Simulation summary

tetragonal Pb2SSe [P4/nmm], relaxed from the Pmn2_1 phase | WC (remark: doubtful: it includes the strain energy of another functional's geometry) | E_form: -0.53 eV per atom
InAlPSb [P-4m2] | DFT-PBE (remark: doubtful: it includes the strain energy of another functional's geometry) | E_form: -0.22 eV per atom
CdSnSeTe [R3m] | DFT-PBE | E_form: -0.36 eV per atom
trigonal TaNbN2 [P3m1] | DFT-r2SCAN (remark: doubtful: it includes the strain energy of another functional's geometry) | E_form: -0.94 eV per atom
hexagonal bismuth fluoride [P63/mmc] | PET-MAD-S 1.6+D3(BJ) (machine-learned potential) | E_form: -2.63 eV per atom; vs observed: BiF3 (phase not stated): formation enthalpy = -910.8 kJ/mol (298 K)
tetragonal RuCoPtSi6 [I4mm] | MACE-MPA-0 (machine-learned potential) | E_form: -0.41 eV per atom
hexagonal Ge3Sn [P-6m2] | DFT-PBE | E_form: 0.06 eV per atom
rhombohedral NaNbN2 [R-3m] | DFT-PBEsol (remark: doubtful: it includes the strain energy of another functional's geometry) | E_form: -0.92 eV per atom
orthorhombic zirconium monosilicide [Cmcm] | revTPSS (remark: doubtful: it includes the strain energy of another functional's geometry) | E_form: -0.53 eV per atom; vs observed: ZrSi (phase not stated): formation enthalpy = -155 kJ/mol (298 K)
triclinic GeSiN2O [P1], P1 configuration, 62% heteroatomic pairs | SevenNet-0 (machine-learned potential) | E_form: -1.11 eV per atom
tetragonal TaVN2 [P4/mmm] | DFT-r2SCAN | E_form: -1.20 eV per atom
InSb3Se6, sheet | PBEsol+D3 (remark: doubtful: it includes the strain energy of another functional's geometry) | E_form: -0.29 eV per atom